Calculated properties

W (Im-3m, no. 229), randomly distributed substitutional Mo on W sites, defect-to-lattice-site ratio 12.0:100 / DFT-PBEsol / electronic density of states at the Fermi energy, N(E_F): 0.46 states/(eV atom)
Ru2Al3 (I4/mmm, no. 139), randomly distributed substitutional Ru on Al sites, 6.0 per 100 lattice sites, i.e. 10% of the Al sublattice, ferromagnetic initialization / r²SCAN on PBEsol geometries (remark: this functional tends to overestimate metals' moments) / electronic density of states at the Fermi energy, N(E_F): 0.38 states/(eV atom)
NiSi2 (Fm-3m, no. 225), randomly distributed substitutional Cl on Si sites, 2.9 defects per 100 lattice sites, i.e. 4% of the Si sublattice / r²SCAN on PBEsol geometries (remark: many defects may have changed form on relaxing) / electronic density of states at the Fermi energy, N(E_F): 0.26 states/(eV atom)
amorphous-phase Ta36Si54C10, quenched from the melt / r²SCAN on PBEsol geometries (remark: some light atoms bonded to each other; a learned potential made the glass) / D(E_F): 0.38 states/(eV atom)
ZrSi2 (Cmcm, no. 63), unsupported (010) film with a thickness of 4.71 nm, made, 31 atomic planes, both surfaces ending in Si 2.14 Å above the adjacent Zr plane as cut / PBEsol + non-self-consistent spin-orbit coupling on rescaled r²SCAN geometries / electronic density of states at the Fermi energy, N(E_F): 0.309 states/(eV atom)
Cu3Al (Pmmn, no. 59), freestanding 0.64-nm-diameter nanowire oriented along the [001] direction, 12 atoms per axial period (Al3Cu9), setting with b longer than a / PBEsol on rescaled r²SCAN geometries (remark: partly reconstructed from the ideal cut) / electronic density of states at the Fermi energy, N(E_F): 0.521 states/(eV atom)
Re (P6_3/mmc, no. 194), unsupported (10-10) film with a thickness of 0.48 nm, made, 4 atomic layers, Re termination top and bottom, bulk-truncated d_12 = 0.80 Å / RPBE on rescaled r²SCAN geometries / electronic density of states at the Fermi energy, N(E_F): 0.849 states/(eV atom)
PtAl2 (Fm-3m, no. 225), freestanding 0.82-nm-diameter nanowire oriented along the [100] direction, 18 atoms per unit cell, composition Al12Pt6 / PBEsol on rescaled r²SCAN geometries / electronic density of states at the Fermi energy, N(E_F): 0.354 states/(eV atom)
Ir (Fm-3m, no. 225), randomly distributed substitutional Ga on Ir sites, defect-to-lattice-site ratio 12.0:100 / DFT-PBEsol / electronic density of states at the Fermi energy, N(E_F): 0.86 states/(eV atom)
NbSi2 (P6_222, no. 180), freestanding 0.82-nm-diameter nanowire oriented along the [10-10] direction, 30 atoms per unit cell, composition Nb10Si20 / DFT-r2SCAN (remark: magnetic here, unlike the bulk, perhaps spuriously; its moments gain little, and may vanish with more k-points) / electronic density of states at the Fermi energy, N(E_F): 0.483 states/(eV atom)
Au (Fm-3m, no. 225), unsupported (111) film with a thickness of 1.19 nm, made, 5 layers of atoms, upper face decorated with ordered chlorine adatoms at an areal density of 6.8 nm⁻² / PBEsol on rescaled r²SCAN geometries / electronic density of states D(E_F) per atom of the conducting material: 0.397 states/(eV atom)
Al (Fm-3m, no. 225), randomly distributed substitutional Ge on Al sites, defect-to-lattice-site ratio 12.0:100 / r²SCAN on PBEsol geometries / electronic density of states at the Fermi energy, N(E_F): 0.38 states/(eV atom)
amorphous Ta36Ti24N40, melt-quenched / r²SCAN on PBEsol geometries (remark: one sample is partly crystalline; a learned potential made the glass) / D(E_F): 0.42 states/(eV atom)
NbP (I41md), free-standing 0.66 nm thick (112) film, 6 atomic layers, unlike faces with the top one Nb-terminated, with 3.4 O atoms/nm² adsorbed in an ordered layer on the top face / PBEsol + non-self-consistent spin-orbit coupling on rescaled r²SCAN geometries / electronic density of states D(E_F) per atom of the conducting material: 0.534 states/(eV atom)
amorphous-phase Ti48Al12C40, quenched from the melt / r²SCAN on PBEsol geometries (remark: some light atoms bonded to each other; a learned potential made the glass) / D(E_F): 0.47 states/(eV atom)
amorphous-phase Mo72Si18O10, quenched from the melt / r²SCAN on PBEsol geometries (remark: a learned potential made the glass) / D(E_F): 0.61 states/(eV atom)